rock-salt GaN (Fm-3m); HSE06 with spin-orbit coupling where it matters, averaged at 300 K, over all directions; mean hole mass in HSE06 0.60 mₑ; vs experiment: GaN (zincblende, wurtzite): hole mass = 0.6 m_e (300 K)